optB88-vdW//rev-vdW-DF2 predicts that cyclo[CCHCHCHCH] adsorbed on Si-terminated CoSi2(111) precovered with 2.0 Co(Cp) per nm² (1.49 nm² cell) (remark: the same calculation in rev-vdW-DF2 missed its lab check on clean surfaces) has a formation energy with CH4(g) and H2(g) as reference states of 5.65 eV. RPBE at r2SCAN's lattice predicts that a pair made of a H interstitial and O-site N in anatase titanium(IV) oxide (charge 0, Cs symmetry, local vibrational mode: the 2nd highest of 2, a bend or wag of H across its bond to N) (remark: may lie within the host's longitudinal optical band) has a harmonic wavenumber of 898 cm-1. r2SCAN+rVV10 gives SiH2(NHtBu)2 adsorbed on bare InP(110) (molecularly adsorbed at 0.68 per nm²) a net charge of the adsorbed species by Bader partitioning of 0.04 e and an E_vac(after adsorption) − E_vac(before adsorption) of -0.86 eV. DFT (LDA) gives polar orthorhombic (Pca21) Hf0.25Zr0.75O2 with Ge on 6.25% of the cation sites (stress-free, one quasi-random Zr23Hf7Ge2O64 cell, single domain, axis 1 the long one and 3 along the polarization as counted from fluorite) (remark: not checked against measurements) an elastic modulus C11 of 354 GPa, an elastic modulus C22 of 387 GPa, an elastic modulus C33 of 386 GPa, an elastic modulus C23 of 137 GPa, an elastic modulus C13 of 118 GPa and an elastic modulus C12 of 143 GPa. ωB97X-D3(BJ) predicts that the SiH2Cl2 + CH3OH → SiHCl2OCH3 + H2 TS (protolysis, gas phase) (on the S = 0 spin surface) has an interatomic distance R(Si-H) of the cleaving bond of 1.72 Å, a Mayer bond order of the breaking Si–H bond of 0.58, an interatomic distance R(H-O) of the cleaving bond of 1.13 Å, a Mayer bond order of the breaking H–O bond of 0.51, a distance between the Si and O atoms of the bond being made of 1.79 Å and a MBO of the forming Si–O bond of 0.76. ωB97M-V without VV10//ωB97X-D3(BJ) gives gaseous WCl2Br3 (name: tribromodichlorotungsten) a dipole moment of 0.64 D. B2GP-PLYP-D3(BJ)//ωB97X-D3(BJ) gives gaseous CoOI (name: iodooxocobalt) (remark: not checked against measurements; probably a little low, as the bonds to iodine come out too short) a vertical electron affinity (VEA) of 2.53 eV and a VDE of the anion of 2.62 eV. ωB97X-D3(BJ) predicts that HfCl4 + SiH2Cl2 → HfHCl3 + SiHCl3 (gas-phase ligand exchange) has a TS entropy at 298 K and 1 bar relative to separated reactants (singlet pathway, step 2 of 2) of -174.2 J/(mol K) and a zero-point energy contribution to the transition-state enthalpy relative to the separated reactants (singlet pathway, step 2 of 2) of 0.3 kJ/mol. PBEsol ΔSCF on r2SCAN+rVV10 geometries predicts that an O atom (bonded to C, and to Si of the surface; O-C 1.26 Å, O-surface Si 1.81 Å) of intact adsorbed Mo(CO)6 on bare (010) surface of NiSi (space group Pnma, b < a and b < c) (θ = 0.89 nm⁻²) (remark: its lab check passed, but had no case like this; the thin slab distorts; the surface is metastable, as it has a lower form; at best metastable, as a reacted form is lower; a bond of the surface opens) has an O 1s core-level binding energy relative to EF (calibrated against one experimental peak) of 532.56 eV. DFT (LDA) gives polar orthorhombic (Pca21) HfO2 with Ce on 6.25% of the cation sites ((111) film at -1% biaxial strain, one quasi-random Hf30Ce2O64 cell, uniform polarization reversal with oxygen crossing the cation planes, through Pbcm) (remark: the same calculation in r2SCAN+rVV10 missed its lab check; real films switch at far lower fields) a theoretical intrinsic coercivity from the steepest slope of the polarization-reversal path, forward of 20.3 MV/cm and an Ec,int from the path's maximum slope, backward direction of 19.5 MV/cm. rev-vdW-DF2 gives CH3CH2CH3 on the Al-terminated (110) surface of Al3Ta (remark: this method missed its lab check) a surface binding energy of the adsorbate, Eb (negative if bound) of -0.29 eV and a formation energy with CH4(g) and H2(g) as reference states of 1.04 eV. r2SCAN+rVV10//rev-vdW-DF2 predicts that the reaction RhO(CH2CHCH2)* → RhO* + CH2CHCH2* on Rh(111) (remark: this method puts whole depositions too far uphill; the slab's lower magnetic state isn't used) has a reaction energy for separately adsorbed reactants and products of 0.37 eV. r2SCAN+rVV10 predicts that the reaction Ru(dmbd)(CO)3 → C9H9O3Ru* + H* (by C-H scission; Ru(dmbd)(CO)3 = tricarbonyl(2,3-dimethylbutadiene)ruthenium) on a-WO3 with 4.1 OH/nm² (W native oxide model) (cell footprint 1.46 nm²) (remark: this method missed its lab check on barriers; one patch of a glass that a learned potential made) has a transition-state energy relative to the adsorbed state of 2.01 eV and an energy of the transition state with respect to the separated reactants of 1.17 eV. LAK on r2SCAN geometries gives Ge (Fd-3m) with P on 0.781% of the Ge sites (3.4×10²⁰ cm⁻³) (periodic array of neutral dopants, at the undoped r2SCAN lattice, no spin-orbit coupling, conduction band edge taken at L) (remark: not checked against measurements; the mass is rough, as the band is strongly mixed) a doped-to-undoped band velocity ratio at the Fermi surface, corrected for supercell band folding of 0.94. r2SCAN-D4//PBE0-D3(BJ) gives the gas-phase reaction PEt3 → PEt2 + Et a bond-breaking enthalpy at 298 K of 265.3 kJ/mol. DFT (r2SCAN) gives the Si knock-on in carborundum (P63mc) (single 24.8 eV recoil event, 4H structure, one of the nonequivalent lattice sites, 4-fold coordinated by C, 192-atom simulation cell, T = 0 K, initial velocity along [0 1 -1 0.21] at 68° to a nearest-neighbor direction, aimed 1.7 Å wide of the Si atom 2.6 Å ahead) (remark: not checked against measurements) an excess potential energy ΔE_pot over the pristine lattice at the trajectory's highest-energy snapshot of 21.67 eV. ωB97M-V//ωB97X-D3(BJ) gives the electron-attachment-induced fragmentation of vapor-phase CFBr2I into CFBrI⁻ and neutral Br (remark: not checked against measurements) a thermodynamic threshold (T = 0 K) of 0.04 eV. DD-PBE0 on HSE06 geometries predicts that a Zn-site vacancy in indium gallium zinc oxide (P2/m) (Ga and Zn ordered in rows, charge +1, spin 1/2, about C1 symmetry, nucleus: In with 6 O at 2.15 to 2.23 Å, 4.69 Å from the atom with the most spin) (remark: the state is in doubt; the isotropic part lacks core polarization) has an A_iso(¹¹⁵In) of -7.04 MHz and an anisotropic ¹¹⁵In hyperfine interaction constant b (A∥ = a + 2b) of 0.21 MHz. RPBE on rescaled r2SCAN geometries predicts that a B interstitial in tantalum(IV) carbide (Fm-3m) (p(B2H6) = p(H2) = 1 bar, assuming no compound formation) (remark: not checked against measurements) has a log₁₀ solubility of B (B/host atomic ratio) at 100 °C of -44.6, a log₁₀ solubility of B (B/host atomic ratio) at 400 °C of -22.2 and a log₁₀ solubility of B (B/host atomic ratio) at 800 °C of -11.8. r2SCAN+rVV10 predicts that O2 on amorphous SiO2 (4.1 F per nm²) (molecularly adsorbed at 0.69 per nm²) (remark: one small patch, and a learned potential made the glass; the surface is metastable, as it has a lower form) has a net charge of the adsorbed species by Bader partitioning of -0.01 e, an E_vac(after adsorption) − E_vac(before adsorption) of 0.00 eV and a size of the Hirshfeld-partitioned spin moment on the adsorbed species of 1.97 Bohr magnetons. rev-vdW-DF2 predicts that the reaction IrH(PF3)4(g) + 9/2 H2O2(g) → Ir(s) + 4 POF3(g) + 5 H2O(g) (remark: this method missed its lab check, putting depositions too far uphill) has an E_elec(products) − E_elec(reactants) of -14.86 eV, a reaction free energy at 200 °C with each gas at 1 bar of -17.10 eV, a reaction free energy at 300 °C with each gas at 1 bar of -17.54 eV and a reaction free energy at 400 °C with each gas at 1 bar of -17.97 eV. r2SCAN+rVV10//rev-vdW-DF2 predicts that F loss from adsorbed Mo(NH3)F to give Mo(NH3)* and F* on β-Mo2N(001) with Mo/N termination (remark: the same calculation in rev-vdW-DF2 missed its lab check) has a reaction barrier measured from the adsorbed reactant of 0.61 eV. RPBE predicts that intergranular diffusion of Te along the Σ5 (210)[001] symmetrical tilt boundary in fcc Ag (remark: the same calculation in r2SCAN missed its lab check) has an Arrhenius activation energy for diffusion along [1-20], including any point-defect formation term of 0.59 eV. a collision-limit estimate on CCSD(T)//PBE0-D3(BJ) gives the gas-phase reaction ReCp(C2H4)(CO)2 → ReCp(CO)2 + C2H4 (remark: not checked against measurements) a log10 of an upper bound on the high-pressure rate constant in s⁻¹ at 200 °C of -5.2, a log10 of an upper bound on the high-pressure rate constant in s⁻¹ at 300 °C of -1.1 and a log10 of an upper bound on the high-pressure rate constant in s⁻¹ at 400 °C of 1.8.